crystal; space group; case; method; remark; result
hydroxylated α-cristobalite SiO2(101) (single silanols, 4.9 OH/nm²); -; "reaction O-Ta(NMe2)4* → O-TaH(NMe2)3* + MeN=CH2 (β-hydride elimination; following O-H* + Ta(NMe2)5 → O-Ta(NMe2)4* + HNMe2; the grafted Ta is bonded to one O of the surface), 1.63 nm² surface cell"; transition-state theory on HSE06-D3(BJ)//r2SCAN+rVV10; "not checked against measurements; a lower path may exist; the products lie above the transition state; the saddle may be that of another motion"; "log₁₀ k at 100 °C (barrier crossing, k in s⁻¹) -11.1; log₁₀ k at 200 °C (barrier crossing, k in s⁻¹) -6.0; log₁₀ k at 300 °C (barrier crossing, k in s⁻¹) -2.6; log₁₀ k at 400 °C (barrier crossing, k in s⁻¹) -0.2"
AlN(0001), with three F for every four top Al atoms; -; "surface Al atom (bonded to 3 N, and to C of the adsorbate; 1.7 Å below the adsorbate-free surface's top heavy atom) beside intact adsorbed AlMe2Cl, coverage 1.00 per nm²"; r2SCAN on r2SCAN+rVV10 geometries; "the slab has an unscreened polarization field; at best metastable, as a reacted form is lower; a bond of the surface opens"; "ground-state QTAIM charge of Al 2.38 e; atoms-in-molecules (AIM) charge on Al with the core vacancy present and its charge counted 2.58 e"
rutile germanium(IV) oxide; -; N_O–H_i, charge +1, Cs symmetry, local vibrational mode: the highest of 3, mainly a stretch of O-H; r²SCAN; rough, as the stretch pulls hard on its neighbours; "change in harmonic wavenumber upon deuteration at the defect's H site -898.2 cm-1; ratio of harmonic wavenumbers before and after replacing the H atom in the defect with deuterium 1.373; ¹⁶O → ¹⁸O isotope shift of the harmonic frequency for an O atom 0.99 Å from the defect H atom -10.8 cm-1"
ZrO2(001) (monoclinic, clean surface); -; "surface Zr atom (bonded to 5 O, and to O of the adsorbate; 1.2 Å below the adsorbate-free surface's top heavy atom; one of 2 alike) beside reacted MoO2Cl2 (split into ClMoO2 (on O and Zr) and Cl (on Zr)), surface concentration Γ = 0.93 nm⁻²"; r2SCAN ΔSCF on r2SCAN+rVV10 geometries; "its lab check passed, but had no case like this; the surface is metastable, as it has a lower form; its calibration, in a metal, may not carry over; other products may be lower; less sure for a transition metal in a compound"; Zr 3d5/2 binding energy (referenced to the vacuum level of the adsorbate-free surface, calibrated to one measured line) 187.27 eV
the reaction Co(acac)* + H* → Co* + Hacac* on Co/Si-terminated CoSi2(110); -; Hacac: acetylacetone (enol), acac: acetylacetonate; rev-vdW-DF2; "the saddle is only one stage's, and another may be higher; DFT didn't follow the whole path"; "Co-C bond length in the transition state (breaking bond) 2.09 Å; transition-state O–H distance for the bond being formed 1.34 Å; abs(ν_imag) at the TS, rigid slab 1249 cm-1; net Bader charge of the adsorbate at the transition state -1.46 e; change in forward activation energy on including zero-point energy -0.08 eV"
reaction Al(CH3)2(Cp)* → Al(CH3)(Cp)* + CH3* on Al-terminated RuAl(100); -; -; harmonic transition-state theory on r2SCAN+rVV10//rev-vdW-DF2; "the same calculation in rev-vdW-DF2 missed its lab check on barriers; an adsorbate's ring lies on the surface, and has nearly left its metal"; "log10 k_fwd (s⁻¹) at 200 °C 4.7; log10 k_fwd (s⁻¹) at 300 °C 6.2; log10 k_fwd (s⁻¹) at 400 °C 7.2"
(001)-oriented CaTiO3/CaHfO3 perovskite superlattice; -; m = 1, n = 1 alternating cation planes, zero-stress cell, space group P21, pseudocubic axes with a ≤ b, one domain, 0 K, fixed strain; GGA-PBEsol; "the same calculation in r2SCAN+rVV10 missed its lab check; the cell is polar, so this may be a frozen ferroelectric's response; r2SCAN+rVV10 overestimates undoped CaTiO3's permittivity"; "dielectric constant perpendicular to the layers from a finite difference between ±1 MV/cm 42.0; out-of-plane polarisation induced by a field of 1 MV/cm 3.63 μC cm⁻²; energy stored per unit volume at 1 MV/cm along the layer normal 1.81 J/cm³"
bare Rh(111) surface; -; "surface Rh atom (bonded to H and 9 Rh, and to Si of the adsorbate; 0.1 Å above the adsorbate-free surface's top heavy atom) beside the adsorbed product of the step SiH2Cl* → SiH2* + Cl* (earlier: SiH2Cl2 dissociates at its bond to Cl), surface concentration Γ = 1.01 nm⁻²"; r2SCAN ΔSCF on r2SCAN+rVV10 geometries; "its lab check passed, but had no case like this; the product may have lower forms"; "BE(Rh 3d5/2) relative to the Fermi edge with single-line experimental calibration 307.10 eV; binding energy offset of the rhodium 3d5/2 photoemission peak from the substrate's own peak -0.12 eV; initial-state contribution to the substrate-referenced rhodium 3d5/2 binding-energy shift -0.39 eV; relaxation contribution to the Rh 3d5/2 chemical shift with respect to the substrate peak 0.27 eV"
SiH3N(CH3)2* → SiH2N(CH3)2* + H* on the Ni-terminated (100) surface of δ-Ni2Si (b < a < c setting) with 2.9 CH2CHCH2/nm² preadsorbed; -; 1.05 nm² surface supercell; harmonic transition-state theory on RPBE//rev-vdW-DF2; "the layer rearranges into a higher form than its reference, and a lower one may exist; it may split as it lands; may be too fast, as any rise to the separated fragments isn't counted"; "log10 k_fwd (s⁻¹) at 200 °C 12.2; log10 k_fwd (s⁻¹) at 300 °C 12.4; log10 k_fwd (s⁻¹) at 400 °C 12.5"
reaction Ru(Me-amd)2(CO)2* + H* → Ru(Me-amd)(CO)2* + HMe-amd* on Ru(0001) precovered with 5.0 H per nm²; -; 1.59 nm² cell, HMe-amd: N,N'-dimethylacetamidine, Me-amd: N,N'-dimethylacetamidinate; harmonic transition-state theory on rev-vdW-DF2; "this method missed its lab check on clean surfaces' barriers; the barrier may be far too high, as the path may not begin at the reactant's lowest pose; the saddle has no imaginary mode on a rigid slab; the search may have missed a lower arrangement of the layer; the barrier may be too low, as DFT didn't follow the whole path; DFT didn't follow the whole path; may be too fast, as any rise to the separated fragments isn't counted"; "log10 of the forward rate constant in s⁻¹ at 200 °C, per site at unit coverages -2.9; log10 of the forward rate constant in s⁻¹ at 300 °C, per site at unit coverages 0.2; log10 of the forward rate constant in s⁻¹ at 400 °C, per site at unit coverages 2.4"
AlSb (F-43m) with Ge on 6.25% of the Sb sites (1.1×10²¹ cm⁻³); -; periodic array of neutral dopants, at the undoped r2SCAN+rVV10 lattice, no spin-orbit coupling; HSE06 on r2SCAN geometries; this method missed its lab check; "m_opt (pristine host, rigid-band model, equal hole density) 0.437 m_e; unscreened intraband plasma energy ħω_p of the dopant-free host with the Fermi level rigidly shifted to the same hole density 1.84 eV"
rutile tin(IV) oxide; -; Cu_Sn center, charge 0, spin 3/2, about C2v symmetry, nucleus: O with 1 Cu at 1.92 Å and 2 Sn at 2.05 Å, 1.92 Å from the atom with the most spin; r2SCAN on HSE06 geometries; the ground state is unsure; "e²qQ/h for ¹⁷O 7.11 MHz; Voronoi spin population of the atom 0.170 electrons"
interstitial H near the interface of SiO2 on 4H-SiC(11-20); -; 2.2 Å into the amorphous SiO2 from interface 1, bonded to 1 O at charge +1, bonded to 1 O at charge -1; r²SCAN; "one site in one model; shallow levels aren't counted; includes a wider rearrangement of the stack; the defect moves or rebonds away from this site; the H stays a proton, with its electrons on the stack's own atoms; its depth differs with its charge"; "q(EF = E_VBM), 4H-SiC 1 e; most stable charge state when EF lies at the CBM of 4H-SiC -1 e"
a-InGaZnO4 at a low density of 5.24 g/cm³; -; "Zn atom (bonded to 5 O; to 4 O without the defect; 2.56 Å from the defect) at interstitial H (charge -1; as a hydroxyl; nearest metals Zn at 2.5 Å, Zn at 2.6 Å, In at 2.8 Å, Ga at 2.9 Å and Zn at 3.1 Å)"; r²SCAN; "such values missed their lab check; a learned potential made the glass; the structure isn't a minimum in HSE06; metals trap two of the electrons, and in HSE06 such forms are almost never as stable as charge +1"; "C_Q (e²qQ/h) of ⁶⁷Zn 17.9 MHz; EFG asymmetry parameter η 0.88"
Mo(NH2)Cl5* dissociation to MoCl5* + NH2* on β-Mo2N(001) (Mo/N termination); -; -; r2SCAN+rVV10//rev-vdW-DF2; "this method puts whole depositions too far uphill; may include the slab's own magnetism"; reaction energy for separately adsorbed reactants and products -2.32 eV
bare (110) face of In0.5Ga0.5As; -; "F atom (in F2N; bonded to N; one of 2 alike) of reacted NF3 (split into F2N (on As) and F (on Ga and In)), surface concentration Γ = 0.69 nm⁻²"; r2SCAN ΔSCF on r2SCAN+rVV10 geometries; "not checked against measurements; the alloy is an ordered stand-in; other products may be lower"; initial-state component of the F 1s binding energy shift with respect to F bound to N in gaseous NF3 -1.60 eV
monoclinic hafnium(IV) oxide; #14; La_Hf–H_i, charge 0, C1 symmetry, atom: the defect's H, with 1 O, 1 Hf and 1 La as neighbours; r²SCAN; -; "H...O separation to the closest acceptor toward which the O-H bond is directed 1.89 Å; donor–acceptor distance d(O···O) for the closest acceptor faced by O–H 2.57 Å; θ(O-H...O) to the closest acceptor in front of the O-H bond 124 degrees"
interstitially incorporated Ru in amorphous As2Se3; -; averaged over the lowest-energy site in each cell; HSE06 on r2SCAN geometries; "not checked against measurements; a learned potential made the glass; the guest binds to a flaw of the glass in some cells"; "(4+/2+) charge transition level above the VBM 0.08 eV; (2+/0) charge transition level above the VBM 0.57 eV; (0/1−) charge transition level above the VBM 1.16 eV"
homogeneous gas reaction Ga(C2H5)3 + O → Ga(CH3CH)(C2H5)2 + OH (abstraction by O); -; -; ωB97M-V//ωB97X-D3(BJ); -; "ΔH_rxn at 298 K -38.7 kJ/mol; ΔrG(100 °C, 1 bar) -51.2 kJ/mol; ΔrG(200 °C, 1 bar) -54.9 kJ/mol; ΔrG(300 °C, 1 bar) -58.6 kJ/mol; ΔrG(400 °C, 1 bar) -62.4 kJ/mol"
zirconium disilicide (ZrSi2); #63; unsupported 1.19-nm-thick nanosheet with (110) faces, made, [1-10] transport at 300 K, 20-atomic-layer slab with two Si-terminated surfaces, each cleaved 0.37 Å above the underlying Si layer; PBEsol + non-self-consistent spin-orbit coupling on rescaled r2SCAN geometries; not checked against measurements; "width-normalized ballistic conductance at ΔEF = -0.2 eV 3.34 G₀/nm; width-normalized ballistic conductance at ΔEF = -0.1 eV 3.05 G₀/nm; width-normalized ballistic conductance at ΔEF = +0.1 eV 4.09 G₀/nm; width-normalized ballistic conductance at ΔEF = +0.2 eV 4.00 G₀/nm"
the reaction CH3C(CH3)NH* → CH3C(CH3)N* + H* on Al-terminated NiAl(100); -; -; harmonic transition-state theory on r2SCAN+rVV10//rev-vdW-DF2; the same calculation in rev-vdW-DF2 missed its lab check on barriers; "log10 k_fwd (s⁻¹) at 200 °C -0.1; log10 k_fwd (s⁻¹) at 300 °C 2.6; log10 k_fwd (s⁻¹) at 400 °C 4.5; common logarithm of the rate constant of the back reaction in s⁻¹ per site, at 300 °C and unit coverages -1.4; log10 of the probability of reaction per surface impingement from the gas at 300 °C 0.0"
HCOOH* dissociation to CHOH* + O* on I/Mo(321) with 5.4 I atoms/nm²; -; 1.11 nm² surface supercell; harmonic transition-state theory on rev-vdW-DF2; "this method missed its lab check on clean surfaces' barriers; the layer rearranges into a higher form than its reference, and a lower one may exist; any barrier to entering the layer is left out"; common logarithm of the reaction probability per surface collision from the gas phase at 300 °C, layer blocking not included -2.1
amorphous In-Ga-Zn-O (In:Ga:Zn = 1:4:1); -; O atom (bonded to 3 Ga at 1.86 to 1.89 Å), quenched structure 4, no defects; r2SCAN with semicore states; "such values missed their lab check; a learned potential made the glass"; ¹⁷O QCC (C_Q) 5.78 MHz
a-InZnO (In:Zn = 1:1); -; "O atom (bonded to 3 In; 3.48 Å from the defect) at interstitial H (charge +1; as a hydroxyl; nearest metals In at 2.6 Å, In at 2.7 Å, In at 2.8 Å, Zn at 3.0 Å and In at 3.1 Å)"; r²SCAN; "such values missed their lab check; a learned potential made the glass"; "¹⁷O QCC (C_Q) 2.43 MHz; EFG asymmetry parameter η 0.25"
m-phase HfO2(010) film between TiN(001) contacts with 7.5 added oxygen atoms per square nanometer; -; "Ti atom (bonded to 6 N at 1.96 to 2.34 Å; bonded to the added N; 0.3 Å into the electrode from the electrode's outer plane) at N on O's site (1.5 Å into the monoclinic HfO2(010) from the electrode's outer plane) in a stack"; LAK ΔSCF on r2SCAN geometries; "atoms' shifts narrowly missed their lab check; one small model of the interface; includes a wider rearrangement of the stack"; "Ti 2p3/2 XPS peak position in binding energy (EF = 0, calibrated to one measured peak) 455.10 eV; ΔEB(Ti 2p) relative to the electrode-interior average without the defect 0.08 eV"
gaseous SiPh; -; name: phenylsilicon; G0W0@ωB97X-D3(BJ)//ωB97X-D3(BJ); not checked against measurements; "ionisation energy of occupied level 13, counted from the highest, degenerate levels grouped 15.9 eV; ionisation energy of occupied level 14, counted from the highest, degenerate levels grouped 17.6 eV; ionisation energy of occupied level 15, counted from the highest, degenerate levels grouped 19.8 eV; ionisation energy of occupied level 16, counted from the highest, degenerate levels grouped 23.7 eV; ionisation energy of occupied level 17, counted from the highest, degenerate levels grouped 26.6 eV"
TiN(111) terminated by a full O layer in the next N positions, with H bound to one O in three; -; "band of the rock of CH3 bonded to Si (mixed with the antisymmetric Si-C stretch of CH3 bonded to Si; the 2nd highest in wavenumber of 3 such; 2 modes per cell) at the reacting site after the step O-H* + SiMe3(NMe2) → O-SiMe3* + HNMe2, 0.9 nm² supercell"; rev-vdW-DF2; "such values missed their lab check in r2SCAN+rVV10; an idealized termination; the product may have lower forms"; intensity-weighted centroid of the harmonic frequencies 760 cm-1
amorphous In-Ga-Zn-O (In:Ga:Zn = 2:1:2); -; "O atom (bonded to 1 In and 2 Zn; to 1 In, 1 Ga and 2 Zn without the defect; 2.60 Å from the defect) at interstitial H (charge +1; as a hydroxyl; nearest metals Zn at 2.3 Å, Ga at 2.5 Å, Zn at 2.5 Å, In at 2.7 Å and Ga at 2.9 Å)"; r²SCAN; "not checked against measurements; a learned potential made the glass; without the cell's charged background, about 0.2 eV higher per unit of positive charge; with the core hole its sign may differ"; "ΔEB(O 1s, initial state) with respect to the pristine-film O average -0.10 eV; initial-state oxygen 1s core-electron binding energy minus that of the same atom without the defect -0.42 eV"
polar orthorhombic (Pca21) Hf0.5Zr0.5O2 with Sr on 3.12% of the cation sites and compensating vacancies on 1.56% of the O sites; -; clamped to the polar phase's (111) plane at -3% biaxial strain, in its own lowest orientation, one quasi-random Zr16Hf15SrO63 cell; r²SCAN; not checked against measurements; energy difference from the polar Pca2_1 film, E − E_film(Pca2_1) -0.2 meV per formula unit
a-GaZnO (Ga:Zn = 5:1); -; "H atom (neighbours Ga at 1.52 Å (which has 3 O); nearest O at 2.62 and 2.70 Å) at an O vacancy holding one H (charge 0; as H on metal; the missing O was bonded to 3 Ga; nearest metals Ga at 1.5 Å, Ga at 2.9 Å, Ga at 3.1 Å, Ga at 3.2 Å and Ga at 3.3 Å)"; HSE06 on r2SCAN geometries; "a learned potential made the glass; this form is never the stable one in HSE06"; s-like net spin within the atom's PAW radius 0.000 electrons
aqueous conversion of [Co(C6H8N3O2)(H2O)3]⁺ (octahedral, quartet, ligand bound by 1 amine N, 1 carboxyl O and 1 ring N, protonated at ring N) to [Co(C6H8N3O2)(H2O)4]⁺ (octahedral, quartet, ligand bound by 1 amine N and 1 ring N, protonated at ring N); -; "balanced by liquid water; ligand, in any protonation state: L-histidinate"; ωB97M-V/SMD//B3LYP-D4 with 12 explicit outer waters and a learned potential's vibrations; "not checked against measurements; unsure by about 10 kJ/mol"; standard-state Gibbs free energy change (25 °C) 2.0 kJ/mol
LiF(100); -; ligand transfer F* + PCl3 → Cl* + PFCl2, which hands Cl to a top Li atom (originally bonded to 5 F), surface unit cell of 1.18 nm²; r2SCAN+rVV10; the product has a lower form; bond length of the newly formed Cl–Li bond in the product state 2.31 Å